Simulation summary

Q: What does rev-vdW-DF2 give for CH$_{3}$NH* dissociation into CH$_{3}$* and NH* on the Al/Sc-terminated Al$_{3}$Sc(111) surface (remark: not checked against measurements)?
A: The reaction energy (each species adsorbed separately) is -0.90 eV.

Task: estimate the r2SCAN result for an O atom (bonded to 2 Ga and 1 Zn; 2.91 Å from the defect) at an O vacancy (charge 0; the missing O was bonded to 1 Ga and 2 Zn; nearest metals Ga at 1.5 Å, Zn at 1.7 Å, Zn at 1.7 Å, Zn at 3.4 Å and Zn at 3.4 Å) in amorphous In-Ga-Zn oxide (In:Ga:Zn = 1:1:4) (remark: not checked against measurements; a learned potential made the glass; with the core hole its sign may differ).
Answer: initial-state O 1s binding-energy shift (relative to its element's mean in the defect-free film) 0.02 eV and initial-state O 1s binding-energy shift (relative to the same atom without the defect) -0.12 eV

Task: estimate the r2SCAN result for O on N's site in a stack of monoclinic HfO2(010) between TiN(001) electrodes (4.2 Å inside the electrode from interface 2, at a site bonded to 6 Ti, 9.4×10¹³ per cm²) (remark: one site in one model; only its sign was checked against measurements).
Answer: shift of the electron barrier (positive if the effective work function rises) 0.01 eV

Task: estimate the harmonic transition-state theory on optB88-vdW//rev-vdW-DF2 result for the Langmuir–Hinshelwood step acac(a) + N$_{2}$H$_{4}$(a) → Hacac(a) + NH$_{2}$NH(a) over Mo(111) (Hacac: acetylacetone (enol), acac: acetylacetonate) (remark: the same calculation in rev-vdW-DF2 missed its lab check on barriers).
Answer: log10 of the forward rate constant in s⁻¹ (200 °C, per site at unit coverages) 7.4, log10 of the forward rate constant in s⁻¹ (300 °C, per site at unit coverages) 8.3, log10 of the forward rate constant in s⁻¹ (400 °C, per site at unit coverages) 9.0 and log10 of the backward rate constant in s⁻¹ (300 °C, per site at unit coverages) 7.7

Q: What does r2SCAN+rVV10 give for a surface Ru atom (bonded to 6 Al and 4 Ru, and to C of the adsorbate; 0.1 Å above the adsorbate-free surface's top heavy atom) beside reacted COS (split into CO (on Ru) and S (on Al and Ru)) on clean RuAl(110) (at a coverage of 1.00/nm²) (remark: other products may be lower)?
A: The shortest bond length Ru-Al is 2.53 Å, the longest bond length Ru-Al is 2.69 Å, the shortest bond length Ru-Ru is 3.00 Å, the longest bond length Ru-Ru is 3.09 Å and the bond length Ru-C (to the adsorbate) is 1.87 Å.

Task: estimate the PBEsol on r2SCAN+rVV10 geometries result for a shorted capacitor of wurtzite Al0.67Sc0.33N (0001) on Ti-ended TiN(111) and under Al(111) (8 cation planes thick, ordered alloy with zigzag chains of the rarer cation, rock-salt TiN and fcc Al strained to fit the film, abrupt single-domain model, polarized away from the top interface) (remark: the same calculation in HSE06 missed its lab check; the bottom electrode is strained by up to 5.6%; an electrode reconstructed).
Answer: electron barrier (interface that the polarization points away from) 0.89 eV, electron barrier (interface that the polarization points toward) 1.53 eV, hole barrier (interface that the polarization points away from) 2.07 eV and hole barrier (interface that the polarization points toward) 1.44 eV

Q: What does r2SCAN give for N_O in amorphous In-Ga-Zn-O (In:Ga:Zn = 3:1:2) (charge +1, as N bonded to an O, with O bonded to Zn at 2.03 Å, In at 2.39 Å, In at 2.57 Å, and N bonded to Ga at 1.92 Å, In at 2.19 Å, In at 2.25 Å) (remark: a learned potential made the glass)?
A: The O-N bond length is 1.509 Å, the highest harmonic wavenumber of the defect's atoms, with the host held is 794 cm-1, the Bader charge of that O is -0.87 e and the Bader charge of that N is -0.89 e.

Q: What does DD-RSH-CAM give for a Ta$_{\mathrm{Al}}$ center in Al$_{7}$BN$_{8}$ [Cm] (ordered alloy, Wyckoff position 4b, coordinated by 4 N at an average distance of 1.90 Å)?
A: The zero phonon line (hole capture at charge +1) is 3.84 eV, the relaxation energy (hole capture at charge +1) is 1.41 eV, the mean phonon energy (hole capture at charge +1) is 69 meV, the lower bound on the Huang Rhys factor (hole capture at charge +1) is 20.4, the classical barrier to nonradiative capture (hole capture at charge +1) is 1.06 eV and the emission peak if radiative (hole capture at charge +1) is 2.44 eV.